Hf<sub>3</sub>Zr<sub>4</sub>CN<sub>6</sub> in P1, neutral N monovacancy (site 1 of 6), 28-atom cell / HSE12s+SOC / N(E) within ~0.4 eV of E<sub>F</sub>: 0.269 states/eV per atom
Pd<sub>3</sub>Ni<sub>7</sub> in P-6m2, Zn incorporated on the Ni sublattice (site 4 of 4), 14.3% Zn / AM05 / N(E) within ~0.4 eV of E<sub>F</sub>: 1.417 states/eV per atom / spin polarisation of the electronic states near the Fermi level: -50.00 % / net spin magnetisation per cell: 3.793 Bohr magnetons / maximum atom-resolved spin moment: 0.746 Bohr magnetons
Co<sub>6</sub>Hf<sub>2</sub>ZrSi<sub>6</sub> in Fmmm / PBEsol / N(E) within ~0.4 eV of E<sub>F</sub>: 0.561 states/eV per atom
Co<sub>2</sub>HfCSi in Cmcm, neutral Hf-on-Co antisite, 30-atom cell / PBEsol / N(E) within ~0.4 eV of E<sub>F</sub>: 0.621 states/eV per atom
Sc5Si3 in P63/mcm, Ge substituting for Sc (8-fold site), 1 in 20 / PBEsol / N(E) within ~0.4 eV of E<sub>F</sub>: 0.696 states/eV per atom
RuZnSn<sub>4</sub> in I4/mcm, neutral Zn-on-Sn antisite, 24-atom cell / HSE03 (remark: doubtful) / N(E) within ~0.4 eV of E<sub>F</sub>: 0.189 states/eV per atom
CrPd<sub>5</sub>P in P4/mmm, neutral P monovacancy, 28-atom cell / r²SCAN / N(E) within ~0.4 eV of E<sub>F</sub>: 0.761 states/eV per atom / spin polarisation of the electronic states near the Fermi level: 45.47 % / net spin magnetisation per cell: 13.46 Bohr magnetons / maximum atom-resolved spin moment: 3.507 Bohr magnetons
V<sub>3</sub>Ir in Fm-3m / PBEsol / N(E) within ~0.4 eV of E<sub>F</sub>: 0.817 states/eV per atom
Mn<sub>4</sub>Fe<sub>3</sub>CoAl<sub>4</sub> in I4mm / r²SCAN (remark: doubtful: the cell isn't fully relaxed) / N(E) within ~0.4 eV of E<sub>F</sub>: 0.439 states/eV per atom / spin polarisation of the electronic states near the Fermi level: -16.04 % / maximum atom-resolved spin moment: 3.438 Bohr magnetons / mixing enthalpy with respect to P4/nmm MnFeAl and P4/nmm MnCoAl: -88.85 meV atom⁻¹
Zr2V3IrGa2 in Imm2 / optB88-vdW / N(E) within ~0.4 eV of E<sub>F</sub>: 1.288 states/eV per atom / maximum atom-resolved spin moment: 0.000 Bohr magnetons
ScZr3Zn8 in P3m1 / LDA / N(E) within ~0.4 eV of E<sub>F</sub>: 0.955 states/eV per atom
TiPt<sub>2</sub>Ga in Pmmn / HSE06 / N(E) within ~0.4 eV of E<sub>F</sub>: 0.402 states/eV per atom